Simulation summary

Within a mean-field microkinetic model on RPBE//rev-vdW-DF2 (worse than guessing on published processes), Ru-on-Ru(10$\bar{1}$1) thermal ALD (Ru(PhEt)(chd) → O$_2$) (doses: 10 Pa for 2 s then 100 Pa for 10 s, with 5 s purges, PhEt: ethylbenzene, chd: 1,3-cyclohexadiene) (remark: this model missed its lab check; the model has no sink for the precursor's carbon, so any that stays limits growth; saturation is unsure, as dense layers rebuild the surface; etching; that may be false, as this functional puts deposition too far uphill) is found to have a net Ru gain per ALD cycle at a substrate temperature of 300 °C of -0.21 atoms/nm².